Simulation summary

With DFT-PBEsol, we obtain for rutile-structured TiO$_{2}$ with Ti-site co-substitution of 1 Ga and 1 Ta per 16-f.u. supercell (lowest arrangement found, stress-free, space group Fmmm, the ideal rutile cell's axes a ≤ b, single domain at 0 K and fixed strain) (remark: the same calculation in r2SCAN+rVV10 missed its lab check; its symmetry isn't settled; undoped rutile TiO2 comes out much too soft) a permittivity between fields of ±1 MV/cm (along b) of 230, a polarization induced by 1 MV/cm (along b) of 20.24 μC/cm² and an energy density stored at 1 MV/cm (along b) of 6.76 J/cm³.
With DFT (LDA), we obtain for r-TiO$_{2}$ (rutile phase) ((101) film strained 50% of the way to the lattice of RuO2, space group P21/c, the ideal rutile cell's axes, single domain at 0 K and fixed strain) (remark: the same calculation in r2SCAN+rVV10 missed its lab check; undoped rutile TiO2 comes out much too soft) a permittivity between fields of ±1 MV/cm (normal to the film) of 226, a polarization induced by 1 MV/cm (normal to the film) of 19.90 μC/cm² and an energy density stored at 1 MV/cm (normal to the film) of 9.11 J/cm³.
With r2SCAN+rVV10 with PBEsol's Born charges and ε∞, we obtain for r-TiO$_{2}$ (rutile phase) ((101) film strained 50% of the way to the lattice of IrO2, space group P21/c, the ideal rutile cell's axes, single domain at 0 K and fixed strain) (remark: this method missed its lab check; undoped rutile TiO2 comes out much too soft) a permittivity between fields of ±1 MV/cm (normal to the film) of 263, a polarization induced by 1 MV/cm (normal to the film) of 23.23 μC/cm² and an energy density stored at 1 MV/cm (normal to the film) of 10.11 J/cm³.
With DFT (LDA), we obtain for BaZrO$_{3}$ with the perovskite structure (film with 0% equibiaxial strain in the (110) plane, C2/m symmetry, axes a$_{pc}$ ≤ b$_{pc}$, monodomain, cell fully clamped, 0 K) (remark: not checked against measurements; its symmetry isn't settled) a permittivity between fields of ±1 MV/cm (normal to the film) of 49.3, a polarization induced by 1 MV/cm (normal to the film) of 4.28 μC/cm² and an energy density stored at 1 MV/cm (normal to the film) of 2.12 J/cm³.
Calculations on rutile TiO$_{2}$ with 2 Ti replaced by Y and 2 interstitial lithium in a supercell of 8 formula units (minimum-energy configuration among those tried, relaxed to σ = 0, SG C2, ideal rutile axes a ≤ b, one domain, 0 K, constant strain) with DFT (LDA) (remark: the same calculation in r2SCAN+rVV10 missed its lab check; functionals disagree on how polar it is; seems to include a switch that may be irreversible; the cell is polar, so this may be a frozen ferroelectric's response; undoped rutile TiO2 comes out much too soft) yield a permittivity between fields of ±1 MV/cm (along c) of 261, a polarization induced by 1 MV/cm (along c, in the stiffer sense) of 8.07 μC/cm², an energy density stored at 1 MV/cm (along c, in the stiffer sense) of 3.80 J/cm³, a polarization induced by 1 MV/cm (along c, in the softer sense) of 38.05 μC/cm² and an energy density stored at 1 MV/cm (along c, in the softer sense) of 4.77 J/cm³.
With DFT-PBEsol, we obtain for BaSnO$_{3}$ with the perovskite structure (film with -2% equibiaxial strain in the (001) plane, I4/mcm symmetry, axes a$_{pc}$ ≤ b$_{pc}$, monodomain, cell fully clamped, 0 K) (remark: not checked against measurements) a permittivity between fields of ±1 MV/cm (normal to the film) of 22.0, a polarization induced by 1 MV/cm (normal to the film) of 1.86 μC/cm² and an energy density stored at 1 MV/cm (normal to the film) of 0.94 J/cm³.
Calculations on rutile-structured TiO$_{2}$ with Ti-site co-substitution of 1 Zn and 2 Sb per 8-f.u. supercell (single-domain Imm2 phase, lowest-energy configuration sampled, clamped at its stress-free lattice, 0 K, parent rutile axes ordered a ≤ b) with DFT-PBEsol (remark: the same calculation in r2SCAN+rVV10 missed its lab check; the cell is polar, so this may be a frozen ferroelectric's response; its symmetry isn't settled; one mode may be slightly unstable; undoped rutile TiO2 comes out much too soft) yield a permittivity between fields of ±1 MV/cm (along b) of 121, a polarization induced by 1 MV/cm (along b) of 10.62 μC/cm² and an energy density stored at 1 MV/cm (along b) of 3.51 J/cm³.
Calculations on perovskite CaTiO3 ((001) film clamped to the lattice of SrMoO3, space group Pmn21, pseudocubic axes a ≤ b, single domain at 0 K and fixed strain) with DFT-PBEsol (remark: the same calculation in r2SCAN+rVV10 missed its lab check; the cell is polar, so this may be a frozen ferroelectric's response; r2SCAN+rVV10 overestimates undoped CaTiO3's permittivity) yield a permittivity between fields of ±1 MV/cm (normal to the film) of 47.0, a polarization induced by 1 MV/cm (normal to the film) of 4.07 μC/cm² and an energy density stored at 1 MV/cm (normal to the film) of 2.03 J/cm³.
Calculations on r-TiO$_{2}$ (rutile phase) ((111) film at 0% biaxial strain, space group I212121, the ideal rutile cell's axes a ≤ b, single domain at 0 K and fixed strain) with DFT-PBEsol (remark: the same calculation in r2SCAN+rVV10 missed its lab check; its symmetry isn't settled; undoped rutile TiO2 comes out much too soft) yield a permittivity between fields of ±1 MV/cm (normal to the film) of 335, a polarization induced by 1 MV/cm (normal to the film) of 29.54 μC/cm² and an energy density stored at 1 MV/cm (normal to the film) of 9.85 J/cm³.
With DFT (LDA), we obtain for a rutile TiO$_{2}$ supercell (8 formula units) containing 1 oxygen vacancy and 1 Mg substituting for Ti ((110) film, biaxial strain η = 0%, minimum-energy configuration among those sampled, Cm space group, ideal rutile coordinates with a ≤ b, single domain, strain-clamped, at 0 K) (remark: the same calculation in r2SCAN+rVV10 missed its lab check; for one orientation of the dopants; the cell is polar, so this may be a frozen ferroelectric's response; undoped rutile TiO2 comes out much too soft) a permittivity between fields of ±1 MV/cm (normal to the film) of 65.2, a polarization induced by 1 MV/cm (normal to the film, in the stiffer sense) of 5.19 μC/cm² and an energy density stored at 1 MV/cm (normal to the film, in the stiffer sense) of 2.52 J/cm³.
With DFT-PBEsol, we obtain for perovskite SrTiO3 ((110) film at -2% biaxial strain, space group Imm2, pseudocubic axes a ≤ b, single domain at 0 K and fixed strain) (remark: the same calculation in r2SCAN+rVV10 missed its lab check; functionals disagree on whether it's polar; seems to include a switch that may be irreversible; the cell is polar, so this may be a frozen ferroelectric's response; omits the quantum motion that keeps real SrTiO3 non-polar) a permittivity between fields of ±1 MV/cm (normal to the film) of 267, a polarization induced by 1 MV/cm (normal to the film, in the stiffer sense) of 11.90 μC/cm² and an energy density stored at 1 MV/cm (normal to the film, in the stiffer sense) of 4.71 J/cm³.
Calculations on anatase TiO$_{2}$ co-doped with 1 Ga on Ti and 1 Cl on O sites per 16 formula units (lowest-energy config. found, stress = 0, SG P1, ideal anatase axes, a ≤ b, single domain, const. strain, T = 0 K) with DFT-PBEsol (remark: the same calculation in r2SCAN+rVV10 missed its lab check; the cell is polar, so this may be a frozen ferroelectric's response) yield a permittivity between fields of ±1 MV/cm (along b) of 62.0, a polarization induced by 1 MV/cm (along b, in the stiffer sense) of 5.33 μC/cm², an energy density stored at 1 MV/cm (along b, in the stiffer sense) of 2.64 J/cm³, a polarization induced by 1 MV/cm (along b, in the softer sense) of 5.48 μC/cm² and an energy density stored at 1 MV/cm (along b, in the softer sense) of 2.74 J/cm³.
With DFT-PBEsol, we obtain for perovskite-type SrTiO$_{3}$ co-doped on the Ti sublattice with 1 Ga and 1 Nb per 8 formula units (most stable configuration found, fully relaxed, P1 symmetry, pseudocubic a ≤ b ≤ c, clamped single-domain values at 0 K) (remark: the same calculation in r2SCAN+rVV10 missed its lab check; seems to include a switch that may be irreversible; the cell is polar, so this may be a frozen ferroelectric's response; omits the quantum motion that keeps real SrTiO3 non-polar) a permittivity between fields of ±1 MV/cm (along c) of 196, a polarization induced by 1 MV/cm (along c, in the stiffer sense) of 10.78 μC/cm², an energy density stored at 1 MV/cm (along c, in the stiffer sense) of 4.23 J/cm³, a polarization induced by 1 MV/cm (along c, in the softer sense) of 23.71 μC/cm² and an energy density stored at 1 MV/cm (along c, in the softer sense) of 4.94 J/cm³.
With r2SCAN+rVV10 with PBEsol's Born charges and ε∞, we obtain for rutile TiO2 with 2 Al for Ti and 1 O vacancy in 8 formula units (lowest arrangement found, (101) film at -2% biaxial strain, space group P1, the ideal rutile cell's axes, single domain at 0 K and fixed strain) (remark: this method missed its lab check; undoped rutile TiO2 comes out much too soft) a permittivity between fields of ±1 MV/cm (normal to the film) of 56.8, a polarization induced by 1 MV/cm (normal to the film, in the stiffer sense) of 4.84 μC/cm² and an energy density stored at 1 MV/cm (normal to the film, in the stiffer sense) of 2.38 J/cm³.
With DFT-PBEsol, we obtain for anatase-phase TiO$_{2}$ in which 1 Y and 1 V replace Ti atoms in a cell of 8 formula units (minimum-energy arrangement among those tried, cell and ions relaxed to zero stress, Cm, a ≤ b along the undistorted anatase axes, single-domain state, fixed cell, 0 K) (remark: the same calculation in r2SCAN+rVV10 missed its lab check; functionals give different space groups; the cell is polar, so this may be a frozen ferroelectric's response) a permittivity between fields of ±1 MV/cm (along a) of 99.6, a polarization induced by 1 MV/cm (along a, in the stiffer sense) of 6.96 μC/cm², an energy density stored at 1 MV/cm (along a, in the stiffer sense) of 2.66 J/cm³, a polarization induced by 1 MV/cm (along a, in the softer sense) of 10.50 μC/cm² and an energy density stored at 1 MV/cm (along a, in the softer sense) of 2.69 J/cm³.
With DFT (LDA), we obtain for anatase TiO2 with 1 B for Ti and 1 Ta for Ti in 8 formula units (lowest arrangement found, stress-free, space group P1, the ideal anatase cell's axes a ≤ b, single domain at 0 K and fixed strain) (remark: the same calculation in r2SCAN+rVV10 missed its lab check; the cell is polar, so this may be a frozen ferroelectric's response) a permittivity between fields of ±1 MV/cm (along b) of 40.7, a polarization induced by 1 MV/cm (along b, in the stiffer sense) of 3.48 μC/cm², an energy density stored at 1 MV/cm (along b, in the stiffer sense) of 1.72 J/cm³, a polarization induced by 1 MV/cm (along b, in the softer sense) of 3.55 μC/cm² and an energy density stored at 1 MV/cm (along b, in the softer sense) of 1.78 J/cm³.